DFT results

CH3CHCH2 adsorbed on Al-terminated RuAl(100) / rev-vdW-DF2 (remark: this method missed its lab check) / adsorption energy (negative if bound): -0.86 eV / formation energy (against CH4(g) and H2(g)): 1.97 eV
SiO on the (110) surface of molybdenum / r2SCAN+rVV10//rev-vdW-DF2 (remark: the same calculation in rev-vdW-DF2 missed its lab check) / adsorption energy (negative if bound): -3.79 eV / formation energy (against H2O(g), SiH4(g) and H2(g)): -2.04 eV
pyridine adsorbed on hydroxylated monoclinic HfO2(001), with 7.6 bridging OH per nm², molecularly adsorbed at 0.95 per nm² / r2SCAN+rVV10 (remark: not checked against measurements) / adsorption energy (negative if bound): -1.13 eV
HfI4 on O-terminated TiN(111), with 1 ML O in the next-layer N sites and 1/3 of the O atoms capped by H, molecularly adsorbed at 1.08 per nm² / vdW-DF2 (remark: not checked against measurements; an idealized termination) / adsorption energy (negative if bound): -0.89 eV
CF3COOH on the bare ruthenium (0001) surface, molecularly adsorbed at 0.99 per nm² / rev-vdW-DF2 (remark: the same calculation in r2SCAN+rVV10 missed its lab check) / adsorption energy (negative if bound): -1.11 eV
aniline adsorbed on hydroxylated bixbyite Y2O3(111), with 3.1 bridging OH per nm², molecularly adsorbed at 0.52 per nm² / rev-vdW-DF2//r2SCAN+rVV10 (remark: not checked against measurements; a bond of the surface opens) / adsorption energy (negative if bound): -1.21 eV
HCl on the Si-terminated (110) surface of Mo3Si / rev-vdW-DF2 (remark: this method missed its lab check) / adsorption energy (negative if bound): -0.29 eV
atomic N adsorbed on fluorinated wurtzite ZnO(10-10), with 11.9 F per nm², coverage of 0.75 × 10¹⁴ cm⁻² / r2SCAN+rVV10 (remark: not checked against measurements; the surface is metastable, as it has a lower form; a bond of the surface opens) / adsorption energy (negative if bound): -1.66 eV / adsorption energy (against half a free N2 molecule): 3.13 eV
NbCl5 adsorbed on Si(100)-(2×1), with one H on each dimer atom, coverage 0.85 per nm², intact / r2SCAN+rVV10 (remark: not checked against measurements) / adsorption energy (negative if bound): -0.73 eV
iPrOH adsorbed on a free monolayer of MoS2, molecularly adsorbed at 0.72 per nm² / ωB97M-V//r2SCAN+rVV10 (remark: not checked against measurements) / adsorption energy (negative if bound): -0.38 eV
CH3F/IrAl(110) with mixed Al/Ir termination / r2SCAN+rVV10//rev-vdW-DF2 (remark: the same calculation in rev-vdW-DF2 missed its lab check) / adsorption energy (negative if bound): -0.37 eV / formation energy (against CH4(g), HF(g) and H2(g)): 0.83 eV
AlMe2Cl adsorbed on fluorinated MgO(111), with 13.1 bridging F per nm², molecularly adsorbed at 1.09 per nm² / r2SCAN+rVV10 (remark: not checked against measurements; counts from the monomer, though the vapour can be largely dimers) / adsorption energy (negative if bound): -0.48 eV
Si2H6 on the bare tungsten (110) surface, molecularly adsorbed at 0.88 per nm² / rev-vdW-DF2 (remark: the same calculation in r2SCAN+rVV10 missed its lab check; partly dissociated, with a bond stretched by over 18%; at best metastable, as a reacted form is lower in r2SCAN+rVV10) / adsorption energy (negative if bound): -4.71 eV
methyl alcohol adsorbed on an uncovered iridium (111) surface, molecularly adsorbed at 0.98 per nm² / rev-vdW-DF2 (remark: the same calculation in r2SCAN+rVV10 missed its lab check) / adsorption energy (negative if bound): -0.68 eV
C2H2/NiSi(111) with mixed Ni/Si termination / rev-vdW-DF2 (remark: this method missed its lab check) / adsorption energy (negative if bound): -2.81 eV / formation energy (against CH4(g) and H2(g)): 1.69 eV
SiMe2(NMe2)2 adsorbed on dried amorphous SiO2, with strained, exposed Si and 1.4 free OH per nm², coverage 0.69 per nm², intact / rev-vdW-DF2//r2SCAN+rVV10 (remark: the same calculation in r2SCAN+rVV10 missed its lab check; one small patch, and a learned potential made the glass; the surface is metastable, as it has a lower form) / adsorption energy (negative if bound): -1.70 eV
CH3 adsorbed on the O-precovered Al-terminated θ-CuAl2(001) surface (10.9 O atoms/nm²), 1.46 nm² surface supercell / RPBE//rev-vdW-DF2 (remark: the same calculation in rev-vdW-DF2 missed its lab check on clean surfaces; the surface itself rearranges; an adsorbed state may be short-lived; the layer has a lower arrangement that the search missed; may include a further rebuilding of the surface) / adsorption energy (negative if bound): -2.22 eV / change in adsorption energy from the clean surface (positive if weaker): -0.27 eV
SiH4 on bare h-La2O3(0001), molecularly adsorbed at 0.83 per nm² / RPA+rSE@PBEsol//r2SCAN+rVV10 (remark: not checked against measurements) / adsorption energy (negative if bound): -0.41 eV
SiH4 on NH2/H-terminated AlN(10-10), one NH2 per top Al and one H per top N, molecularly adsorbed at 1.08 per nm² / HSE06-D3//r2SCAN+rVV10 (remark: not checked against measurements) / adsorption energy (negative if bound): -0.32 eV
NiCp2 adsorbed on bare cubic TaN(100), distorted, molecularly adsorbed at 0.65 per nm² / rev-vdW-DF2 (remark: the same calculation in r2SCAN+rVV10 missed its lab check; partly dissociated, with a bond stretched by over 18%; the thin slab distorts; the surface is metastable, as it has a lower form) / adsorption energy (negative if bound): -2.88 eV
SiH2Cl2 adsorbed on the bare a-InGaZnO4 surface (a = amorphous), molecularly adsorbed at 0.86 per nm² / HSE06-D3//r2SCAN+rVV10 (remark: not checked against measurements; one small patch, and a learned potential made the glass; at best metastable, as a reacted form is lower in r2SCAN+rVV10) / adsorption energy (negative if bound): -1.01 eV
CH2NH/TiSi(210) adsorption system (Si-terminated surface, crystal axes chosen so that b < c < a) / rev-vdW-DF2 (remark: this method missed its lab check) / adsorption energy (negative if bound): -1.69 eV / formation energy (against CH4(g), NH3(g) and H2(g)): 0.71 eV
SiMe3(OMe) adsorbed on bare Ge(100), with buckled dimers (p(2×2)), coverage 0.78 per nm², intact / HSE06-D3//r2SCAN+rVV10 (remark: the same calculation in r2SCAN+rVV10 missed its lab check) / adsorption energy (negative if bound): -1.10 eV
SiMe3F adsorbed on bare Cu(111), molecularly adsorbed at 1.14 per nm² / rev-vdW-DF2 (remark: the same calculation in r2SCAN+rVV10 missed its lab check) / adsorption energy (negative if bound): -0.35 eV
Mo((CH3)3CN)2(N(CH3)2)2 adsorbed on Si-terminated tetragonal MoSi2(112) / rev-vdW-DF2 (remark: this method missed its lab check) / adsorption energy (negative if bound): -3.08 eV / formation energy (against Mo(s), CH4(g), NH3(g) and H2(g)): 7.44 eV
Al(CH3)Cl2 on the Al-terminated (110) surface of Al3Ti / rev-vdW-DF2 (remark: this method missed its lab check) / adsorption energy (negative if bound): -1.77 eV / formation energy (against Al(s), CH4(g), HCl(g) and H2(g)): -3.30 eV
Ni(EtCp)2 adsorbed on Al/Ni-terminated NiAl(110) / rev-vdW-DF2 (remark: this method missed its lab check) / adsorption energy (negative if bound): -1.04 eV / formation energy (against Ni(s), CH4(g) and H2(g)): 14.08 eV
BF3 on an isolated h-BN monolayer (no support), molecularly adsorbed at 0.74 per nm² / rev-vdW-DF2//r2SCAN+rVV10 (remark: not checked against measurements) / adsorption energy (negative if bound): -0.21 eV
CH3Cl on CsCl-structured RuSi(110), mixed Ru/Si termination / RPBE//rev-vdW-DF2 (remark: the same calculation in rev-vdW-DF2 missed its lab check) / adsorption energy (negative if bound): 0.13 eV / formation energy (against CH4(g), HCl(g) and H2(g)): 1.07 eV
HCl on the bare aluminum (111) surface, molecularly adsorbed at 0.91 per nm² / RPA@PBEsol//r2SCAN+rVV10 (remark: not checked against measurements; at best metastable, as a reacted form is lower in r2SCAN+rVV10) / adsorption energy (negative if bound): -0.07 eV
SiCl2F2 adsorbed on Ni-terminated δ-Ni2Si(100) (axes b < a < c) / optB88-vdW//rev-vdW-DF2 (remark: the same calculation in rev-vdW-DF2 missed its lab check) / adsorption energy (negative if bound): -0.78 eV / formation energy (against HF(g), SiH4(g), HCl(g) and H2(g)): -5.07 eV
atomic Cl on Cl-precovered Rh(111) (6.0 Cl/nm²), 1.01 nm² surface supercell / rev-vdW-DF2 (remark: this method missed its lab check on clean surfaces) / adsorption energy (negative if bound): -3.02 eV / change in adsorption energy from the clean surface (positive if weaker): 0.58 eV